Mg2CdHg2Te5 (C222, #21) by r²SCAN => average volume per atom 34.7 Å^3/atom
dimanganese nitride (P-31m, #162) by PBEsol => average volume per atom 9.2 Å^3/atom
CuInSi2O6 (R3) by PBEsol (remark: doubtful: the gap is so narrow that the bands may be inverted) => mh* (harmonic average over directions) 3.709 m_0
C8H6N2O2Se4 (P-1, #2), +0.8% (100) biaxial strain by mTASK => calculated direct band gap 1.326 eV